Simulation summary

HSE06 on r2SCAN+rVV10 geometries run on 3L MoS2/WS2/MoS2 (AbA BcB CaC, bottom → top), registry given bottom first, anions in caps, strained to a shared lattice constant a (remark: not checked against measurements) finished: valence band maximum at the Γ point with respect to the top-surface vacuum level = -5.742 eV, VBM weight on layer 1 from the bottom = 14 %, VBM weight on layer 2 from the bottom = 66 %, VBM weight on layer 3 from the bottom = 20 %, energy of the conduction band bottom at K with the top-side vacuum level set to zero = -4.320 eV, CBM weight on layer 1 from the bottom = 100 %
rev-vdW-DF2 with spin-orbit coupling run on bilayer of WSSe (S-W-Se from the bottom) in AbA CaC stacking, stacking sequence read from the bottom up, capital letters denote anions (remark: not checked against measurements) finished: VBM energy at K with the top-side vacuum level set to zero = -4.369 eV, VBM weight on layer 1 from the bottom = 99 %, VBM weight on layer 2 from the bottom = 1 %, conduction band minimum at 0.55 of the way along Γ–K relative to the top vacuum level = -3.662 eV, CBM weight on layer 1 from the bottom = 7 %, CBM weight on layer 2 from the bottom = 93 %
r2SCAN+rVV10 run on bilayer of α-In2Se3-type Ga2S3 (fourfold side down) in AbBcA CaAbC stacking, stacking sequence read from the bottom up, capital letters denote anions (remark: not checked against measurements) finished: VBM with respect to the top-side vacuum level (at 0.31 of the way from Γ to M) = -7.161 eV, VBM weight on layer 1 from the bottom = 0.00 %, VBM weight on layer 2 from the bottom = 100 %, E_C(M) − E_vac,top = -6.564 eV, CBM weight on layer 1 from the bottom = 99 %, CBM weight on layer 2 from the bottom = 1 %
DFT-LDA run on WSe2/MoSe2/WSe2 trilayer with AbA BaB AbA stacking, registry given bottom first, anions in caps, strained to a shared lattice constant a (remark: not checked against measurements) finished: vacuum-aligned VBM (upper-side vacuum) = -5.170 eV, conduction-band minimum (CBM) measured from the upper-surface vacuum level = -4.180 eV
r2SCAN+rVV10 run on stack of α-In2Se3-type In2S3 (fourfold side down), α-In2Se3-type In2S3 (fourfold side up) and α-In2Se3-type In2S3 (fourfold side up) (bottom to top) in AbBcA BaCcB CbAaC stacking, stacking sequence read from the bottom up, capital letters denote anions (remark: not checked against measurements; rough, as the gap is nearly or fully closed) finished: E_VBM relative to the top-surface vacuum level, at k = Γ + 0.39(K − Γ) = -4.208 eV, VBM weight on layer 1 from the bottom = 48 %, VBM weight on layer 2 from the bottom = 52 %, VBM weight on layer 3 from the bottom = 0.00 %, E_CBM at Γ w.r.t. the vacuum above the top surface = -4.134 eV, CBM weight on layer 1 from the bottom = 1 %
optB86b-vdW run on parallel bilayer of CdI2-type PbCl2 on InSe in AbbA BcA stacking, registry given bottom first, anions in caps, strained to a shared lattice constant a (remark: not checked against measurements) finished: vacuum-aligned VBM (upper-side vacuum) = -5.954 eV, conduction-band minimum (CBM) measured from the upper-surface vacuum level = -4.637 eV
rev-vdW-DF2 run on 5-layer stack of H-MoTe2 in AbA BcB CaC AbA BcB stacking, stacking sequence read from the bottom up, capital letters denote anions (remark: not checked against measurements) finished: vacuum-aligned VBM (upper-side vacuum) = -5.063 eV, conduction-band minimum (CBM) measured from the upper-surface vacuum level = -4.311 eV
rev-vdW-DF2 with spin-orbit coupling run on a 4-layer stack of MoSe2 in AbA BaB AbA BaB stacking, sites lettered from the bottom, anions in capitals (remark: not checked against measurements) finished: valence band maximum at the Γ point with respect to the top-surface vacuum level = -5.235 eV, VBM weight on layer 1 from the bottom = 10 %, VBM weight on layer 2 from the bottom = 40 %, VBM weight on layer 3 from the bottom = 40 %, VBM weight on layer 4 from the bottom = 10 %, conduction band minimum at 0.56 of the way along Γ–K relative to the top vacuum level = -4.316 eV
r2SCAN+rVV10 run on single-layer Ga2Se3 with an α-In2Se3-type structure, ε_biaxial = -2%, optimised from a polar initial guess, 4-coordinated metal side down and 6-coordinated side up (remark: not checked against measurements) finished: VBM with respect to the top-side vacuum level (at 0.28 of the way from Γ to M) = -6.192 eV, E_C(M) − E_vac,top = -4.815 eV
r2SCAN+rVV10 run on AbC AcB-stacked antiparallel bilayer PtSe2, +4% in-plane biaxial strain, sites labeled bottom to top, uppercase for anions and lowercase for cations (remark: not checked against measurements) finished: E_VBM relative to the top-surface vacuum level, at k = Γ + 0.21(K − Γ) = -5.348 eV, VBM weight on layer 1 from the bottom = 52 %, VBM weight on layer 2 from the bottom = 48 %, CBM energy vs. the upper vacuum level (at 0.50 of Γ→M) = -4.755 eV, CBM weight on layer 1 from the bottom = 46 %, CBM weight on layer 2 from the bottom = 54 %
HSE06 on r2SCAN+rVV10 geometries run on vdW heterobilayer (top layer ZrS2, bottom layer GaSe, parallel alignment, AbbA BcA stacking), registry given bottom first, anions in caps, strained to a shared lattice constant a (remark: not checked against measurements) finished: E_VBM relative to the top-surface vacuum level, at k = Γ + 0.17(K − Γ) = -6.300 eV, VBM weight on layer 1 from the bottom = 91 %, VBM weight on layer 2 from the bottom = 9 %, E_C(M) − E_vac,top = -5.048 eV, CBM weight on layer 1 from the bottom = 1 %, CBM weight on layer 2 from the bottom = 99 %
HSE06 on r2SCAN+rVV10 geometries run on parallel bilayer InSe with AbbA BccB stacking, under a normal load of 4 GPa, stacking sequence read from the bottom, uppercase = anion (remark: not checked against measurements) finished: E_VBM relative to the top-surface vacuum level, at k = Γ + 0.19(K − Γ) = -5.914 eV, VBM weight on layer 1 from the bottom = 51 %, VBM weight on layer 2 from the bottom = 49 %, E_CBM at Γ w.r.t. the vacuum above the top surface = -4.268 eV, CBM weight on layer 1 from the bottom = 46 %, CBM weight on layer 2 from the bottom = 54 %
rev-vdW-DF2 with spin-orbit coupling run on R-stacked bilayer of trigonal prismatic MoS2 with the top-layer anions directly above the bottom-layer metal atoms, under a normal load of 4 GPa, stacking sequence read from the bottom, uppercase = anion (remark: not checked against measurements) finished: valence band maximum at the Γ point with respect to the top-surface vacuum level = -5.472 eV, VBM weight on layer 1 from the bottom = 46 %, VBM weight on layer 2 from the bottom = 54 %, energy of the conduction band bottom at K with the top-side vacuum level set to zero = -4.565 eV, CBM weight on layer 1 from the bottom = 100 %, CBM weight on layer 2 from the bottom = 0.00 %
optB86b-vdW run on parallel bilayer of MgCl2 on H-MoTe2 in AbA CaB stacking, registry given bottom first, anions in caps, strained to a shared lattice constant a (remark: not checked against measurements) finished: vacuum-aligned VBM (upper-side vacuum) = -4.902 eV, conduction-band minimum (CBM) measured from the upper-surface vacuum level = -3.831 eV
rev-vdW-DF2 run on 4-layer stack of BN in Ab Ba Ab Ba stacking, stacking sequence read from the bottom up, capital letters denote anions (remark: not checked against measurements) finished: vacuum-aligned VBM (upper-side vacuum) = -6.026 eV, conduction-band minimum (CBM) measured from the upper-surface vacuum level = -1.778 eV
HSE06 on r2SCAN+rVV10 geometries run on AbC AcB-stacked antiparallel bilayer SnS2, stacking sequence read from the bottom up, capital letters denote anions (remark: not checked against measurements) finished: VBM with respect to the top-side vacuum level (at 0.32 of the way from Γ to M) = -7.370 eV, VBM weight on layer 1 from the bottom = 53 %, VBM weight on layer 2 from the bottom = 47 %, E_C(M) − E_vac,top = -5.036 eV, CBM weight on layer 1 from the bottom = 41 %, CBM weight on layer 2 from the bottom = 59 %
r2SCAN+rVV10 run on vdW heterobilayer (top layer SnS2, bottom layer GaSe, parallel alignment, AbbA BcA stacking), registry given bottom first, anions in caps, strained to a shared lattice constant a (remark: not checked against measurements) finished: E_VBM relative to the top-surface vacuum level, at k = Γ + 0.24(K − Γ) = -6.132 eV, VBM weight on layer 1 from the bottom = 93 %, VBM weight on layer 2 from the bottom = 7 %, E_C(M) − E_vac,top = -5.245 eV, CBM weight on layer 1 from the bottom = 3 %, CBM weight on layer 2 from the bottom = 97 %
HSE06 on r2SCAN+rVV10 geometries run on MoSSe/MoSe2 heterobilayer with AbA BaB stacking (MoSSe on top, Se-Mo-S from bottom to top), registry given bottom first, anions in caps, strained to a shared lattice constant a (remark: not checked against measurements) finished: valence band maximum at the Γ point with respect to the top-surface vacuum level = -6.280 eV, VBM weight on layer 1 from the bottom = 22 %, VBM weight on layer 2 from the bottom = 78 %, energy of the conduction band bottom at K with the top-side vacuum level set to zero = -4.579 eV, CBM weight on layer 1 from the bottom = 0.00 %, CBM weight on layer 2 from the bottom = 100 %
rev-vdW-DF2 run on monolayer PtSe2 on a polar monolayer of α-In2Se3-type Ga2Se3, 1×1 on 1×1 cells, the polar layer strained to fit, the polar layer's dipole away from PtSe2, which lies on its sixfold side (remark: not checked against measurements) finished: vacuum-aligned VBM (upper-side vacuum) = -5.716 eV, conduction-band minimum (CBM) measured from the upper-surface vacuum level = -5.122 eV
optB86b-vdW run on R-stacked bilayer of trigonal prismatic WSe2 with the top-layer anions directly above the bottom-layer metal atoms, -2% in-plane biaxial strain, sites labeled bottom to top, uppercase for anions and lowercase for cations (remark: not checked against measurements) finished: vacuum-aligned VBM (upper-side vacuum) = -5.193 eV, conduction-band minimum (CBM) measured from the upper-surface vacuum level = -3.884 eV
r2SCAN+rVV10 run on heterostructure of monolayer SnSe2 on polar monolayer CuInP2Se6, commensurate √3×√3/1×1 stack, 30° relative rotation, matching strain applied to the polar layer, its dipole moment directed away from SnSe2, which faces its copper-free side (remark: not checked against measurements) finished: valence band maximum relative to the vacuum above (at K in the supercell's folded zone) = -6.239 eV, VBM weight on layer 1 from the bottom = 94 %, VBM weight on layer 2 from the bottom = 6 %, conduction band minimum relative to the vacuum above (at M in the supercell's folded zone) = -5.207 eV, CBM weight on layer 1 from the bottom = 5 %, CBM weight on layer 2 from the bottom = 95 %
r2SCAN+rVV10 run on a bilayer of MoSSe (S-Mo-Se from the bottom) in AbA BcB stacking, sites lettered from the bottom, anions in capitals (remark: not checked against measurements) finished: valence band maximum at the Γ point with respect to the top-surface vacuum level = -4.740 eV, VBM weight on layer 1 from the bottom = 79 %, VBM weight on layer 2 from the bottom = 21 %, energy of the conduction band bottom at K with the top-side vacuum level set to zero = -3.835 eV, CBM weight on layer 1 from the bottom = 0.00 %, CBM weight on layer 2 from the bottom = 100 %
rev-vdW-DF2 with spin-orbit coupling run on van der Waals stack of 5 WS2 monolayers arranged as AbA BaB AbA BaB AbA, stacking sequence read from the bottom up, capital letters denote anions (remark: not checked against measurements) finished: valence band maximum at the Γ point with respect to the top-surface vacuum level = -5.367 eV, VBM weight on layer 1 from the bottom = 6 %, VBM weight on layer 2 from the bottom = 26 %, VBM weight on layer 3 from the bottom = 37 %, VBM weight on layer 4 from the bottom = 26 %, VBM weight on layer 5 from the bottom = 6 %
optB86b-vdW run on polar α-In2Se3-type monolayer In2Te3 covered with a monolayer of BN, √3×√3 on 1×1 cells, rotated by 30°, the polar layer strained to fit, the polar layer's dipole away from BN, which lies on its sixfold side (remark: not checked against measurements) finished: vacuum-aligned VBM (upper-side vacuum) = -5.376 eV, conduction-band minimum (CBM) measured from the upper-surface vacuum level = -4.734 eV
DFT-LDA run on single CuInP2S6-type layer of CuInP2S6, ε_xx = ε_yy = +1%, relaxed from a polar configuration, dipole along +z (remark: not checked against measurements) finished: vacuum-aligned VBM (upper-side vacuum) = -6.054 eV, conduction-band minimum (CBM) measured from the upper-surface vacuum level = -4.361 eV
DFT-LDA run on an NbOI2-type monolayer of NbOCl2, at -4% biaxial strain, relaxed from a polar start (remark: not checked against measurements; it has no polar well) finished: vacuum-aligned VBM (upper-side vacuum) = -6.049 eV, conduction-band minimum (CBM) measured from the upper-surface vacuum level = -5.531 eV
DFT-LDA run on a bilayer of α-In2Se3 (fourfold side down) on α-In2Se3 (fourfold side up) in AcBbA BcCaB stacking, at +2% biaxial strain, sites lettered from the bottom, anions in capitals (remark: not checked against measurements; a layer's own planes slip at some shifts, so it may keep its form only by symmetry) finished: vacuum-aligned VBM (upper-side vacuum) = -6.592 eV, conduction-band minimum (CBM) measured from the upper-surface vacuum level = -6.157 eV
r2SCAN+rVV10 run on an SnS-type monolayer of SnS, at +2% strain along the armchair axis with the other axis held, relaxed from a polar start (remark: not checked against measurements) finished: valence band maximum at the Γ point with respect to the top-surface vacuum level = -5.002 eV, conduction band minimum at 0.80 of the way along Γ–Y relative to the top vacuum level = -3.116 eV
rev-vdW-DF2 run on antiparallel bilayer of H-WTe2 on H-MoTe2 in AbA BaB stacking, registry given bottom first, anions in caps, strained to a shared lattice constant a (remark: not checked against measurements) finished: vacuum-aligned VBM (upper-side vacuum) = -4.901 eV, conduction-band minimum (CBM) measured from the upper-surface vacuum level = -3.955 eV
HSE06 on r2SCAN+rVV10 geometries run on single-layer SnSe with the SnS-type structure, biaxial strain of -2%, optimized from a polar starting geometry (remark: not checked against measurements) finished: valence band maximum relative to the vacuum above (at 0.78 of the way from Γ to X) = -4.560 eV, conduction band minimum at 0.80 of the way along Γ–Y relative to the top vacuum level = -3.122 eV
HSE06 on r2SCAN+rVV10 geometries run on an antiparallel bilayer of ZrSe2 in AbC AcB stacking, under a vertical pressure of 8 GPa, sites lettered from the bottom, anions in capitals (remark: not checked against measurements) finished: valence band maximum at the Γ point with respect to the top-surface vacuum level = -6.133 eV, VBM weight on layer 1 from the bottom = 56 %, VBM weight on layer 2 from the bottom = 44 %, E_C(M) − E_vac,top = -4.951 eV, CBM weight on layer 1 from the bottom = 40 %, CBM weight on layer 2 from the bottom = 60 %
rev-vdW-DF2 with spin-orbit coupling run on antiparallel ZrSe2/GaSe heterobilayer with AbbA CbA stacking (ZrSe2 on top), registry given bottom first, anions in caps, strained to a shared lattice constant a (remark: not checked against measurements) finished: valence band maximum at the Γ point with respect to the top-surface vacuum level = -5.633 eV, VBM weight on layer 1 from the bottom = 1 %, VBM weight on layer 2 from the bottom = 99 %, E_C(M) − E_vac,top = -5.362 eV, CBM weight on layer 1 from the bottom = 2 %, CBM weight on layer 2 from the bottom = 98 %